Within r²SCAN+D4, Bi2Ir3AsS3 (space group C2) is found to have a calculated band gap Eg of 0.8 eV.

Within r²SCAN+U, La2NiRhO6 (space group C2/m) (remark: the magnetic order is undecided) is found to have a maximum on-site magnetic moment of 1.67 μB, a net magnetization of 0.29 T, an abs((N_↑ − N_↓)/(N_↑ + N_↓)) at EF of 95 % and an energetic preference for ferromagnetism over the lowest-lying alternative ordering of 3 meV per magnetic atom.

Within the learned potential PET-MAD, at its own relaxed structure and not DFT's, CsAgPdF6 (space group F-43m) is found to have an average atomic volume at the MLIP-relaxed geometry of 17.74 Å³ per atom, a formation energy of the structure optimised solely with a machine-learnt potential of -1.874 eV atom⁻¹ and an energy above hull after MLIP-only relaxation of 21 meV/atom.

Within r²SCAN, CoB (space group Pnma) is found to have a density of 7.67 g/cm3, an energy relative to the most stable decomposition products of -134 meV/atom, an E_coh per atom of 5.75 eV atom⁻¹ and a Fermi-level density of states of 0.11 per eV per atom. Experimentally, it has a density of 7.25 g/cm³ (orthorhombic).

Na3MgNi4O8 (space group P2/m) was studied in r²SCAN, where its ΔEf equals -1.6 eV atom⁻¹.

Within r²SCAN, CaRuO3 (space group Cmcm) is found to have a density of 5.63 g/cm3, an energy relative to the most stable decomposition products of -26 meV/atom and an E_coh per atom of 5.45 eV atom⁻¹.

AuCl (space group P21/m) was studied in r²SCAN+D4, where its min. optical phonon freq. (Γ point) equals 15 cm⁻¹ and its maximum zone-center phonon frequency without the nonanalytic correction equals 329 cm⁻¹.

CuPdO2 (space group I4122) was studied in r²SCAN, where its volume per atom equals 12 Å³ per atom.

Hf4OsIrGe2 (space group Amm2) was studied in r²SCAN, where its total magnetic moment per atom equals 0.0 Bohr magnetons per atom.

Within HSE, KCo4O8 (space group P21/m) is found to have a volume per atom of 10 Å³ per atom.

La2O2Se (space group I4/mmm) was studied in r²SCAN+rVV10, where its total magnetic moment per atom equals 0.0 Bohr magnetons per atom.

Within r²SCAN+U, LaCrTeO6 (space group P312) is found to have a volume per atom of 13 Å³ per atom.

Within HSE, CsK2Cd3Sb3 (space group P63/mcm) is found to have a calculated direct band gap of 0.81 eV.

Within HSE, NaW2O6 (space group P4/mmm) is found to have a density of 7.24 g/cm3.

Mg2Cu3Si-type Mn2Co3Ge was studied in r²SCAN, where its maximum on-site magnetic moment equals 3.84 μB, its abs((N_↑ − N_↓)/(N_↑ + N_↓)) at EF equals 62 % and its energetic preference for ferromagnetism over the lowest-lying alternative ordering equals 21.5 meV per magnetic atom.

MgIrZn (space group Pnma) was studied in r²SCAN, where its ΔEf equals -0.3 eV atom⁻¹.

Ac2ThO4I2 (space group I4/mmm) was studied in r²SCAN+rVV10, harmonic, where its r2SCAN wavenumber of the lowest Γ-point optical phonon (negative when imaginary) equals 46 cm⁻¹, its highest zone-centre mode frequency from r²SCAN, neglecting LO–TO splitting equals 558 cm⁻¹, its min. cell-doubling phonon freq. (r2SCAN, imaginary as negative) equals 15 cm⁻¹, its frequency of the most unstable phonon mode from r2SCAN (negative, or 0 if all modes are stable) equals 0 cm⁻¹, its upper limit of the r2SCAN phonon spectrum equals 558 cm⁻¹ and its mean phonon wavenumber at the r²SCAN level equals 219 cm⁻¹.

Ac2NiCoO6 (space group C2/m) was studied in r²SCAN+U, where its net magnetization equals 0.29 T and its energetic preference for ferromagnetism over the lowest-lying alternative ordering equals 25 meV per magnetic atom.

Within r²SCAN, SrMn2P2 (space group P-3m1) is found to have a calculated direct band gap of 1.22 eV.

V2RuN (space group P63/mmc) was studied in r²SCAN, where its volume per atom equals 11 Å³ per atom.

Within r²SCAN+U, Ni5O8 (space group C2/m) is found to have a volume per atom of 9 Å³ per atom.

Within r²SCAN, Mn3Fe3GeP2 (space group P-6) is found to have a volume per atom of 12 Å³ per atom.

Within GGA-PBE, CrCoB (space group Fmmm) is found to have a volume per atom of 9 Å³ per atom.

FeGa2O4 (space group Imma) was studied in r²SCAN+U, where its ΔEf equals -2.0 eV atom⁻¹.

Within r²SCAN, Gd2MgTe4 (space group Fd-3m) is found to have a ΔEf of -1.5 eV atom⁻¹.

Within r²SCAN, NaMnF4 (space group P2/c) (remark: the magnetic order is undecided) is found to have a total magnetic moment per atom of 0.7 Bohr magnetons per atom.

TaNiBe (space group Imma) was studied in r²SCAN, where its ΔEf equals -0.3 eV atom⁻¹.

ThTc2Ru2B4 (space group P42) was studied in GGA-PBEsol, where its total magnetic moment per atom equals 0.0 Bohr magnetons per atom.

GdCoB2 (space group Pnma) was studied in r²SCAN, where its density equals 8.44 g/cm3 and its E_coh per atom equals 5.71 eV atom⁻¹.

Within GGA-PBE, Cd2Au2I5Br (space group F222) is found to have a density of 1.62 g/cm3, an energy relative to the most stable decomposition products of 22 meV/atom and an E_coh per atom of 1.97 eV atom⁻¹.

AcMoBO6 (space group P21) was studied in r²SCAN+rVV10, where its density equals 5.91 g/cm3, its energy relative to the most stable decomposition products equals -9 meV/atom and its E_coh per atom equals 6.58 eV atom⁻¹.

SrFeO3 (space group R-3m) was studied in r²SCAN, where its energetic preference for ferromagnetism over the lowest-lying alternative ordering equals 8 meV per magnetic atom.